First-principles data

Compound; Space group; System; Theory; Remark; Result
gallium nitride; -; S atom occupying a N lattice site next to a N interstitial, charge state 0; r²SCAN; -; "mean Bader charge per atom for 2 Ga atoms lying 3.2 Å from the defect center 1.62 e; mean Bader charge per atom for 4 N atoms lying 3.2 Å from the defect center -1.60 e; QTAIM charge of a single N atom 3.3 Å away from the defect centre -1.59 e; mean Bader charge per atom for 2 N atoms lying 3.9 Å from the defect center -1.61 e; QTAIM charge of a single N atom 4.8 Å away from the defect centre -1.64 e"
silicon carbide; P63mc; Ga_Si at a single Shockley stacking fault (1SSF) of type (3,1) on (0001), 4H stacking, Zhdanov indices ordered towards the Si face, total charge -1 e; r2SCAN (VASP); -; "Bader charge of Ga at the site nearest the fault plane 1.3 e; d_min(Ga–C) at the site closest to the fault plane 1.993 Å; off-center displacement of Ga at the site closest to the fault plane 0.00 Å; Q_Bader(Ga), far from the fault 1.3 e; shortest Ga–C bond length far from the fault 1.995 Å; off-center displacement of Ga far from the fault 0.00 Å"
amorphous InGaZnO4 bearing 6.9 OH groups per square nanometer; -; "surface Ga atom (bonded to 4 O; 4.7 Å below the adsorbate-free surface's top heavy atom) beside the adsorbed product of the step O-Mg(C5H5)* + H2O → O-Mg(OH)* + CpH (earlier: MgCp2 binds at O-H and loses Cp as CpH), 0.86 nm⁻² coverage"; r2SCAN on r2SCAN+rVV10 geometries; "one small patch, and a learned potential made the glass; the surface is metastable, as it has a lower form; the product may have lower forms"; "ground-state Bader charge of Ga 1.90 e; QTAIM charge of Ga in the presence of the core hole, including the hole's charge 2.26 e"
p(2×2)-O/Ir(111) (0.25 ML, fcc hollow); -; "Ga atom (in C2H5Ga; bonded to C, and to O and 2 Ir of the surface) of reacted GaEt3 (split into C2H5Ga (on Ir and O), C2H5 (on O) and C2H5 (on Ir)), 0.98 nm⁻² coverage"; r2SCAN on r2SCAN+rVV10 geometries; other products may be lower; "ground-state Bader charge of Ga 1.14 e; QTAIM charge of Ga in the presence of the core hole, including the hole's charge 1.19 e; Bader electrons gained by the adsorbate upon core-hole creation (overestimates the charge transfer) 0.90"
aluminum; Fm-3m; substitutional Ga on the Al site at the (111) intrinsic stacking fault; r2SCAN (VASP); -; "Bader charge of Ga at the site nearest the fault plane -0.8 e; d_min(Ga–Al) at the site closest to the fault plane 2.828 Å; off-center displacement of Ga at the site closest to the fault plane 0.02 Å; Q_Bader(Ga), far from the fault -0.8 e; shortest Ga–Al bond length far from the fault 2.831 Å; off-center displacement of Ga far from the fault 0.00 Å"
InP; F-43m; Ga on In's site at the coherent twin boundary on (111), a rotation twin, charge 0; r2SCAN (VASP); -; "Bader charge of Ga at the site nearest the fault plane 0.9 e; d_min(Ga–P) at the site closest to the fault plane 2.408 Å; off-center displacement of Ga at the site closest to the fault plane 0.00 Å; Q_Bader(Ga), far from the fault 0.9 e; shortest Ga–P bond length far from the fault 2.407 Å; off-center displacement of Ga far from the fault 0.00 Å"
Ga interstitial in a-In2O3; -; q = +3, mean over supercells; r²SCAN; a learned potential made the glass; "Bader atomic charge of Ga at the TS of the hop 1.83 e; total spin moment at the transition state (TS) of the hop 0 μB; closest-atom distance from Ga in the transition-state configuration for migration 1.76 Å; elastic strain energy of the glass network at the migration transition state 5.79 eV"
lone gallium atom on a free-standing one-layer 1T-HfSe2 membrane with one missing Se atom in the top face; -; as adsorbed, incident from above; r2SCAN+rVV10; -; "net atomic charge of Ga from Bader analysis 0.18 e; shortest Ga-Se distance 2.80 Å; shortest Ga-Hf distance 3.14 Å"
molybdenum disilicide; I4/mmm; Mo-site Ga at a (110) planar stacking fault (SF), displacement vector 1/4[1-11]; r²SCAN; -; "Bader charge of Ga at the site nearest the fault plane 0.39 e; d_min(Ga–X) at the site nearest the fault plane, X = any neighboring atom 2.513 Å; Q_Bader(Ga), far from the fault 0.36 e; nearest-neighbor distance of Ga far from the fault 2.663 Å; relaxation volume far from the fault 4.6 Å3"
gallium phosphide; -; H interstitial, charge -1, atom: Ga with 1 H at 1.73 Å and 4 P at 2.35 to 2.68 Å, 1.7 Å from the defect; r²SCAN; -; "ground-state Bader charge of Ga 0.88 e; change in Ga Bader charge relative to the perfect crystal 0.08 e"
bare (110) face of GaAs; -; "surface Ga atom (bonded to 3 As, and to C of the adsorbate; 0.1 Å below the adsorbate-free surface's top heavy atom) beside reacted GaMe3 (split into C2H6Ga (on As) and CH3 (on Ga)), 0.74 nm⁻² coverage"; r2SCAN on r2SCAN+rVV10 geometries; other products may be lower; "ground-state Bader charge of Ga 0.89 e; QTAIM charge of Ga in the presence of the core hole, including the hole's charge 0.90 e"
CuAu-I ordered In0.5Ga0.5As; -; Hf atom occupying a Ga lattice site, In and Ga in alternate (001) planes (the real alloy is mostly random), charge +1, atom: Ga with 4 As at 2.46 to 2.50 Å, 4.2 Å from the defect; r²SCAN; -; "ground-state Bader charge of Ga 0.69 e; change in Ga Bader charge relative to the perfect crystal 0.01 e"
interstitial Ga atom in fluorinated silicate glass (SiOF) containing 7% F; -; charge +2 e, most stable site in each amorphous cell, cell-averaged; r²SCAN; the glass is a bond-switching model; "net atomic charge of Ga from Bader analysis 1.46 e; total magnetization 1 μB"
germanium; Fd-3m; Ge-site Ga at the (111) ESF, charge state -1; r2SCAN (VASP); -; "Bader charge of Ga at the site nearest the fault plane 0.3 e; d_min(Ga–Ge) at the site closest to the fault plane 2.426 Å; off-center displacement of Ga at the site closest to the fault plane 0.00 Å; Q_Bader(Ga), far from the fault 0.3 e; shortest Ga–Ge bond length far from the fault 2.429 Å; off-center displacement of Ga far from the fault 0.00 Å"
bare (110) face of NiAl; -; "Ga atom (in C2H6Ga; bonded to 2 C, and to 2 Ni of the surface) of reacted GaMe3 (split into C2H6Ga (on Ni) and CH3 (on Al and Ni)), 1.08 nm⁻² coverage"; r2SCAN on r2SCAN+rVV10 geometries; other products may be lower; "ground-state Bader charge of Ga 0.78 e; QTAIM charge of Ga in the presence of the core hole, including the hole's charge 0.69 e; Bader electrons gained by the adsorbate upon core-hole creation (overestimates the charge transfer) 1.00"
β-Ga2O3; C2/m; C on O's site next to N on O's site, charge -1, on the O site with 3 Ga at 1.84 to 1.94 Å, atom: Ga with 1 C at 1.97 Å and 5 O at 1.97 to 2.25 Å, 2.0 Å from the defect; r²SCAN; -; "ground-state Bader charge of Ga 1.77 e; change in Ga Bader charge relative to the perfect crystal -0.23 e"
single gallium adatom on suspended monolayer SnS2 (1T polytype) without defects; -; where the atom settles on the sheet; r2SCAN+rVV10; -; "net atomic charge of Ga from Bader analysis 0.64 e; shortest Ga-S distance 2.70 Å"
extra Ga atom in phosphosilicate glass with one P to eight Si; -; q = +1, mean over supercells; r²SCAN; the glass is a bond-switching model; "Bader atomic charge of Ga at the TS of the hop 0.87 e; total spin moment at the transition state (TS) of the hop 0 μB; closest-atom distance from Ga in the transition-state configuration for migration 2.38 Å; elastic strain energy of the glass network at the migration transition state 0.59 eV"
zinc oxide; P63mc; Ga_Zn at the (10-10) IDB* inversion domain boundary, charge state +1; r²SCAN; -; "Bader charge of Ga at the site nearest the fault plane 1.91 e; d_min(Ga–X) at the site nearest the fault plane, X = any neighboring atom 1.856 Å; Q_Bader(Ga), far from the fault 1.91 e; nearest-neighbor distance of Ga far from the fault 1.866 Å"
hydroxylated (0001) surface of α-Al2O3 with a bridging OH density of 15.3 nm⁻²; -; Ga atom (bonded to Cl, and to O of the surface) of intact adsorbed GaCl, 0.73 nm⁻² coverage; r2SCAN on r2SCAN+rVV10 geometries; partly dissociated, with a bond stretched by over 18%; "ground-state Bader charge of Ga 0.72 e; QTAIM charge of Ga in the presence of the core hole, including the hole's charge 1.30 e; Bader electrons gained by the adsorbate upon core-hole creation (overestimates the charge transfer) 0.27"
scandium trialuminide; Pm-3m; vacancy-mediated Ga diffusion, substitutional on the Al site, paired with V_Al; r²SCAN; -; "gallium Bader net charge in the minimum-energy state -1.05 e; local magnetic moment on Ga in the most stable configuration 0.0 μB; defect relaxation volume in the ground state -1.8 Å3; minimum Ga-Al distance in the ground state 2.85 Å; minimum Ga-Sc distance in the ground state 2.85 Å"
interstitial Ga in a-C:H (36 at.% H); -; q = 0, mean over supercells; r²SCAN; "the glass is a bond-switching model; charge or spin leaves the guest in some cells"; "Bader charge on the gallium (Ga) atom before migration 1.19 e; N↑ − N↓ in the initial state of migration 1 μB; d_min(Ga–X), X = any atom, migration initial state 1.73 Å; glass strain energy at the initial minimum of the migration path 4.04 eV"
an extra Ga atom in hydrogenated amorphous silicon carbonitride (SiCN:H) with 39% H; -; charge +3, mean over cells' lowest sites; r²SCAN; the glass is a bond-switching model; "net atomic charge of Ga from Bader analysis 1.54 e; total magnetization 0 μB"
one Ga atom on free-standing graphene with a 21.8° tilt boundary of pentagons and heptagons; -; where it lands; r2SCAN+rVV10; -; "net atomic charge of Ga from Bader analysis 0.60 e; shortest Ga-C distance 2.45 Å"
an extra Ga atom in organosilicate glass (SiCOH) with one methyl group to each Si; -; charge +1, mean over cells; r²SCAN; the glass is a bond-switching model; "Bader charge on the gallium (Ga) atom before migration 0.82 e; N↑ − N↓ in the initial state of migration 0 μB; d_min(Ga–X), X = any atom, migration initial state 2.31 Å; glass strain energy at the initial minimum of the migration path 0.52 eV"
interstitial Ga solute atom in organically modified silicate glass (SiCOH) with two methyl groups to every three Si; -; q = +1, mean over supercells; r²SCAN; the glass is a bond-switching model; "Bader charge on the gallium (Ga) atom before migration 0.86 e; N↑ − N↓ in the initial state of migration 0 μB; d_min(Ga–X), X = any atom, migration initial state 2.38 Å; glass strain energy at the initial minimum of the migration path 0.37 eV"
SiO2(101) (α-cristobalite, single SiOH: 4.9 nm⁻²); -; Ga atom (bonded to 3 Cl, and to O of the surface) of intact adsorbed GaCl3, 0.61 nm⁻² coverage; r2SCAN on r2SCAN+rVV10 geometries; -; "ground-state Bader charge of Ga 1.67 e; QTAIM charge of Ga in the presence of the core hole, including the hole's charge 1.99 e; Bader electrons gained by the adsorbate upon core-hole creation (overestimates the charge transfer) 0.12"